Calculated properties

| crystal | case | functional | remark | Bader charge on Zr at the site of attack [e] | net Bader charge on the departing O [e] | net Bader charge on the reacting molecule's N [e] | transferred-H Bader charge [e] |
|---|---|---|---|---|---|---|---|
| amorphous ZrO2 | reaction Zr-O + NH3 → Zr-NH2 + H-O of one molecule with one Zr-O bond, at one 2.02 Å bond picked for a low transition state, with the attacked Zr bonded to 6 O, and the leaving O to 3 Zr at angles of 130° and 132° to the bond, at the transition state | r²SCAN+rVV10 | a learned potential made the glass; other bonds change too; the attacked bond doesn't fully break | 2.63 | -1.34 | -1.46 | 0.55 |